cubic Ca₂AlTaO₆ in #225 / WC / hole mass (harmonic mean over directions) 1.132 m_e
trigonal NaCuBrI in #156 / HSE06 hybrid DFT / volume 31.8 Å³/atom